Simulation summary

HSE06 gives Ti2W (Cmcm) a calculated Eg of 0.0 eV.
PBEsol gives Hf6CNO (P312) a longitudinal wave velocity of the polycrystalline aggregate of 4.861 km/s, a polycrystalline transverse sound velocity of 2.748 km/s and a θD from the mean sound velocity of 367.3 K.
GAM gives Zr2Ti3MoC6 (P4/mmm) an average volume per atom of 11 Å3/atom.
HSE06 predicts that Be2SnZn2Te5 (Imm2) has a formation enthalpy of -0.4 eV per atom.
rVV10 gives Zr3STe3Se2 (P1) a K0 of 30 GPa.
DD-RSH-CAM gives CaBi2ZrO6 (R-3) a calculated lowest direct band-gap energy E_dir of 4.707 eV.
EV93 predicts that Ga5Al3Sb8 (P3m1) has a calculated Eg of 0.6 eV.
PBEsol predicts that L12 CrPd3 ([110], [001] shear strain component = +6.75%) (remark: not the ground state) has a DOS within ~0.2 eV of EF of 1.300 states/eV per atom, a mean Fermi speed of 2.547 10⁵ m/s, a spin polarisation in the vicinity of the Fermi level of 57.23 %, a maximum local spin moment of 2.688 μ_B, a strain energy per atom of 23.83 meV atom⁻¹ and a stress in shear of 7.965 GPa.
PET-OMAD-S (machine-learned potential) gives Hf2Ti2CN (Cmmm) an average volume per atom of 14 Å3/atom.
rMS-RPBEl gives CdZn4Se2Te3 (R3m) a CBM effective mass of 0.10 m₀.
r2SCAN gives Ag2ZnSiS4 (Pc) (-1.5% biaxial strain in the (010) plane) a unit cell dimension a of 6.331 Å, a b-axis length of 6.667 Å, a lattice parameter c of 10.01 Å, a mass density of 4.412 g/cm³, an average nearest-neighbor distance of 2.252 Å and a smallest first-neighbour distance of silver of 2.510 Å. Experiment gives unstrained Ag2ZnSiS4 (monoclinic, Pc) a density of 4.366 g/cm³ (calculated from X-ray cell).
PBEsol gives Ta2WVC4 (Pmm2) an electrical resistivity at 300 K of 68 μΩ-cm.